Computed values

[r2SCAN] wurtzite Ga₀.₇₅Sc₀.₂₅N doped with 16.7% La on the cation sites, stress-free, Ga₂₈Sc₁₂La₈N₄₈ SQS supercell, one configuration, monodomain (remark: the same calculation in r2SCAN+rVV10 missed its lab check): piezoelectric charge coefficient (d33) = 14.5 pm/V, piezoelectric charge coefficient (d31) = -6.5 pm/V, piezoelectric charge coefficient (d15) = -7.8 pm/V, piezoelectric strain coefficient d33,f of a laterally clamped film, along c = 7.69 pm/V
[r2SCAN+rVV10] Hf₀.₅Zr₀.₅O₂ (polar orthorhombic, No. 29) doped with Nb on 6.25% of cation sites and N on 3.12% of anion sites, stress-free, one Hf₁₅Zr₁₅Nb₂O₆₂N₂ SQS, monodomain, 1 = long axis, 3 = polarization direction with fluorite as the nonpolar reference (remark: not checked against measurements): piezoelectric charge coefficient (d33) = -1.9 pm/V, piezoelectric charge coefficient (d31) = -3.7 pm/V, piezoelectric charge coefficient (d32) = -2.7 pm/V, piezoelectric charge coefficient (d15) = -3.7 pm/V, piezoelectric charge coefficient (d24) = 8.5 pm/V, piezoelectric strain coefficient d33,f of a laterally clamped film, along c = -3.85 pm/V
[PBEsol] wurtzite Al₀.₇₅Sc₀.₂₅N in which Si replaces 4.17% of the cations and C replaces 4.17% of the anions, stress-free, Al₃₄Sc₁₂Si₂C₂N₄₆ SQS supercell, one configuration, monodomain (remark: the same calculation in r2SCAN+rVV10 missed its lab check): piezoelectric charge coefficient (d33) = 20.2 pm/V, piezoelectric charge coefficient (d31) = -7.2 pm/V, piezoelectric charge coefficient (d15) = -2.6 pm/V, piezoelectric strain coefficient d33,f of a laterally clamped film, along c = 11.70 pm/V
[LDA] AlN in the wurtzite structure with 2.08% of its cations and 2.08% of its nitrogen atoms removed to form compensating vacancies, Al₄₇N₄₇ periodic cell, no epitaxial constraint, relaxed lattice, free of domain walls: piezoelectric charge coefficient (d33) = 7.0 pm/V, piezoelectric charge coefficient (d31) = -2.8 pm/V, piezoelectric charge coefficient (d15) = -3.2 pm/V, piezoelectric strain coefficient d33,f of a laterally clamped film, along c = 5.15 pm/V
[PBEsol] wurtzite Al₀.₇₅Sc₀.₂₅N doped with 12.5% B on the cation sites, stress-free, Al₃₀Sc₁₂B₆N₄₈ SQS supercell, one configuration, monodomain (remark: the same calculation in r2SCAN+rVV10 missed its lab check): piezoelectric charge coefficient (d33) = 25.6 pm/V, piezoelectric charge coefficient (d31) = -9.0 pm/V, piezoelectric charge coefficient (d15) = -2.2 pm/V, piezoelectric strain coefficient d33,f of a laterally clamped film, along c = 14.69 pm/V
[r2SCAN] wurtzite ZnO with Be on 16.7% of the cation sites, stress-free, one quasi-random Zn40Be8O48 cell, single domain (remark: the same calculation in r2SCAN+rVV10 missed its lab check): piezoelectric charge coefficient (d33) = 8.7 pm/V, piezoelectric charge coefficient (d31) = -4.4 pm/V, piezoelectric charge coefficient (d15) = -9.4 pm/V, piezoelectric strain coefficient d33,f of a laterally clamped film, along c = 4.68 pm/V
[LDA] Li and Ta co-doped wurtzite AlN (4.17% and 4.17% of cation sites, respectively), stress-free, Al₄₄Li₂Ta₂N₄₈ SQS supercell, one configuration, monodomain (remark: the same calculation in r2SCAN+rVV10 missed its lab check): piezoelectric charge coefficient (d33) = 8.7 pm/V, piezoelectric charge coefficient (d31) = -3.4 pm/V, piezoelectric charge coefficient (d15) = -3.1 pm/V, piezoelectric strain coefficient d33,f of a laterally clamped film, along c = 6.21 pm/V
[LDA] Ga and Lu co-doped wurtzite AlN (12.5% and 12.5% of cation sites, respectively), stress-free, Al₃₆Ga₆Lu₆N₄₈ SQS supercell, one configuration, monodomain (remark: the same calculation in r2SCAN+rVV10 missed its lab check): piezoelectric charge coefficient (d33) = 8.6 pm/V, piezoelectric charge coefficient (d31) = -3.6 pm/V, piezoelectric charge coefficient (d15) = -3.7 pm/V, piezoelectric strain coefficient d33,f of a laterally clamped film, along c = 5.64 pm/V
[PBEsol] Mg and Ta co-doped wurtzite GaN (33.3% and 16.7% of cation sites, respectively), stress-free, Ga₂₄Mg₁₆Ta₈N₄₈ SQS supercell, one configuration, monodomain (remark: the same calculation in r2SCAN+rVV10 missed its lab check): piezoelectric charge coefficient (d33) = 14.8 pm/V, piezoelectric charge coefficient (d31) = -5.2 pm/V, piezoelectric charge coefficient (d15) = -3.1 pm/V, piezoelectric strain coefficient d33,f of a laterally clamped film, along c = 9.50 pm/V
[r2SCAN+rVV10] polar o-phase HfO₂ (Pca2_1) doped with Sc on 6.25% of cation sites, with 1.56% of the O sites vacant for charge compensation and a further 1.56% vacant uncompensated, stress-free, one Hf₃₀Sc₂O₆₂ SQS, monodomain, 1 = long axis, 3 = polarization direction with fluorite as the nonpolar reference (remark: not checked against measurements): piezoelectric charge coefficient (d33) = -2.3 pm/V, piezoelectric charge coefficient (d31) = -1.9 pm/V, piezoelectric charge coefficient (d32) = -1.7 pm/V, piezoelectric charge coefficient (d15) = -2.0 pm/V, piezoelectric charge coefficient (d24) = 7.2 pm/V, piezoelectric strain coefficient d33,f of a laterally clamped film, along c = -3.41 pm/V
[LDA] wurtzite AlN with Nd on 4.17% of the cation sites, stress-free, one quasi-random Al46Nd2N48 cell, single domain (remark: the same calculation in r2SCAN+rVV10 missed its lab check): piezoelectric charge coefficient (d33) = 6.7 pm/V, piezoelectric charge coefficient (d31) = -2.8 pm/V, piezoelectric charge coefficient (d15) = -4.1 pm/V, piezoelectric strain coefficient d33,f of a laterally clamped film, along c = 4.81 pm/V
[HSE06] wurtzite Zn0.67Mg0.33O with Zr on 2.08% of the cation sites and compensating vacancies on 2.08% of the cation sites, stress-free, one quasi-random Zn30Mg16ZrO48 cell, single domain (remark: the same calculation in r2SCAN+rVV10 missed its lab check): piezoelectric charge coefficient (d33) = 20.0 pm/V, piezoelectric charge coefficient (d31) = -7.8 pm/V, piezoelectric charge coefficient (d15) = -7.8 pm/V, piezoelectric strain coefficient d33,f of a laterally clamped film, along c = 10.33 pm/V
[r2SCAN] wurtzite AlN with Sr on 4.17% of the cation sites and Zr on 4.17% of the cation sites, stress-free, one quasi-random Al44Sr2Zr2N48 cell, single domain (remark: the same calculation in r2SCAN+rVV10 missed its lab check): piezoelectric charge coefficient (d33) = 6.8 pm/V, piezoelectric charge coefficient (d31) = -2.7 pm/V, piezoelectric charge coefficient (d15) = -3.2 pm/V, piezoelectric strain coefficient d33,f of a laterally clamped film, along c = 5.01 pm/V
[PBEsol] Al₀.₆₇Sc₀.₃₃N in the wurtzite structure with 2.08% of its cations and 2.08% of its nitrogen atoms removed to form compensating vacancies, stress-free, Al₃₁Sc₁₆N₄₇ SQS supercell, one configuration, monodomain: piezoelectric charge coefficient (d33) = 39.2 pm/V, piezoelectric charge coefficient (d31) = -13.2 pm/V, piezoelectric charge coefficient (d15) = -2.3 pm/V, piezoelectric strain coefficient d33,f of a laterally clamped film, along c = 18.36 pm/V
[r2SCAN] wurtzite Ga0.75Sc0.25N with Gd on 8.33% of the cation sites, stress-free, one quasi-random Ga32Sc12Gd4N48 cell, single domain (remark: the same calculation in r2SCAN+rVV10 missed its lab check): piezoelectric charge coefficient (d33) = 12.9 pm/V, piezoelectric charge coefficient (d31) = -5.0 pm/V, piezoelectric charge coefficient (d15) = -3.7 pm/V, piezoelectric strain coefficient d33,f of a laterally clamped film, along c = 7.78 pm/V
[LDA] polar orthorhombic (Pca21) ZrO2 with Be on 6.25% of the cation sites and compensating vacancies on 3.12% of the O sites, stress-free, one quasi-random Zr30Be2O62 cell, single domain, axis 1 the long one and 3 along the polarization as counted from fluorite (remark: not checked against measurements): piezoelectric charge coefficient (d33) = -2.1 pm/V, piezoelectric charge coefficient (d31) = -0.3 pm/V, piezoelectric charge coefficient (d32) = -2.5 pm/V, piezoelectric charge coefficient (d15) = -1.1 pm/V, piezoelectric charge coefficient (d24) = 8.9 pm/V, piezoelectric strain coefficient d33,f of a laterally clamped film, along c = -3.04 pm/V
[PBEsol] polar orthorhombic (Pca21) Hf0.5Zr0.5O2 with Ba on 6.25% of the cation sites and Ta on 12.5% of the cation sites, stress-free, one quasi-random Hf13Zr13Ta4Ba2O64 cell, single domain, axis 1 the long one and 3 along the polarization as counted from fluorite (remark: not checked against measurements): piezoelectric charge coefficient (d33) = -2.1 pm/V, piezoelectric charge coefficient (d31) = -4.7 pm/V, piezoelectric charge coefficient (d32) = -3.9 pm/V, piezoelectric charge coefficient (d15) = -4.0 pm/V, piezoelectric charge coefficient (d24) = 7.6 pm/V, piezoelectric strain coefficient d33,f of a laterally clamped film, along c = -4.78 pm/V
[r2SCAN+rVV10] Ca and Ta co-doped wurtzite AlN (4.17% and 2.08% of cation sites, respectively), stress-free, Al₄₅Ca₂TaN₄₈ SQS supercell, one configuration, monodomain (remark: this method missed its lab check): piezoelectric charge coefficient (d33) = 6.5 pm/V, piezoelectric charge coefficient (d31) = -2.6 pm/V, piezoelectric charge coefficient (d15) = -2.9 pm/V, piezoelectric strain coefficient d33,f of a laterally clamped film, along c = 4.73 pm/V
[HSE06] Mg and Hf co-doped wurtzite Al₀.₆₇Sc₀.₃₃N (4.17% and 4.17% of cation sites, respectively), stress-free, Al₂₈Sc₁₆Hf₂Mg₂N₄₈ SQS supercell, one configuration, monodomain (remark: the same calculation in r2SCAN+rVV10 missed its lab check): piezoelectric charge coefficient (d33) = 30.0 pm/V, piezoelectric charge coefficient (d31) = -10.6 pm/V, piezoelectric charge coefficient (d15) = -2.2 pm/V, piezoelectric strain coefficient d33,f of a laterally clamped film, along c = 14.62 pm/V
[r2SCAN] Hf₀.₅Zr₀.₅O₂ (polar orthorhombic, No. 29) doped with Al and Ta on 3.12% and 3.12% of the cation sites respectively, stress-free, one Hf₁₅Zr₁₅AlTaO₆₄ SQS, monodomain, 1 = long axis, 3 = polarization direction with fluorite as the nonpolar reference (remark: not checked against measurements): piezoelectric charge coefficient (d33) = -1.7 pm/V, piezoelectric charge coefficient (d31) = -5.8 pm/V, piezoelectric charge coefficient (d32) = -2.1 pm/V, piezoelectric charge coefficient (d15) = -5.0 pm/V, piezoelectric charge coefficient (d24) = 8.2 pm/V, piezoelectric strain coefficient d33,f of a laterally clamped film, along c = -3.84 pm/V
[r2SCAN] Sr and Zr co-doped wurtzite GaN (25% and 25% of cation sites, respectively), stress-free, Ga₂₄Sr₁₂Zr₁₂N₄₈ SQS supercell, one configuration, monodomain (remark: the same calculation in r2SCAN+rVV10 missed its lab check): piezoelectric charge coefficient (d33) = 20.4 pm/V, piezoelectric charge coefficient (d31) = -7.6 pm/V, piezoelectric charge coefficient (d15) = -5.4 pm/V, piezoelectric strain coefficient d33,f of a laterally clamped film, along c = 11.06 pm/V
[PBEsol] Ca and Ge co-doped wurtzite GaN (8.33% and 8.33% of cation sites, respectively), stress-free, Ga₄₀Ca₄Ge₄N₄₈ SQS supercell, one configuration, monodomain (remark: the same calculation in r2SCAN+rVV10 missed its lab check): piezoelectric charge coefficient (d33) = 3.6 pm/V, piezoelectric charge coefficient (d31) = -1.8 pm/V, piezoelectric charge coefficient (d15) = -4.2 pm/V, piezoelectric strain coefficient d33,f of a laterally clamped film, along c = 2.47 pm/V
[PBEsol] wurtzite Zn₀.₆₇Mg₀.₃₃O doped with 8.33% Sr on the cation sites, stress-free, Zn₂₈Mg₁₆Sr₄O₄₈ SQS supercell, one configuration, monodomain (remark: the same calculation in r2SCAN+rVV10 missed its lab check): piezoelectric charge coefficient (d33) = 19.4 pm/V, piezoelectric charge coefficient (d31) = -8.5 pm/V, piezoelectric charge coefficient (d15) = -13.1 pm/V, piezoelectric strain coefficient d33,f of a laterally clamped film, along c = 9.49 pm/V
[LDA] Ca and Zr co-doped wurtzite AlN (8.33% and 8.33% of cation sites, respectively), stress-free, Al₄₀Ca₄Zr₄N₄₈ SQS supercell, one configuration, monodomain (remark: the same calculation in r2SCAN+rVV10 missed its lab check): piezoelectric charge coefficient (d33) = 11.1 pm/V, piezoelectric charge coefficient (d31) = -4.5 pm/V, piezoelectric charge coefficient (d15) = -4.2 pm/V, piezoelectric strain coefficient d33,f of a laterally clamped film, along c = 7.05 pm/V